LiNiO₂ in P4/mmm, #123 by GGA-PBE => minimum optical phonon frequency ω_min at the Γ point (imaginary modes negative) 156.9 cm-1
ZrHfGeN in R3m, +3% uniaxial strain along [0001], other dimensions held by GGA-PBEsol => mean distance to the closest neighbouring atom 2.398 Å, distance from nitrogen to the closest atom in its first coordination shell 2.209 Å, distance from nitrogen to the furthest atom in its first coordination sphere 2.290 Å